DFT results

DFT-r2SCAN gives the (010) surface of La6CuSe5 (space group C2/m, no. 12) (film 6.4 angstroms in thickness) a work function of 2.7 eV.